GeS2 (P42/nmc), at 4 GPa / rVV10 / directional harmonic mean hole mass ⟨1/mh*⟩⁻¹ 1.251 m0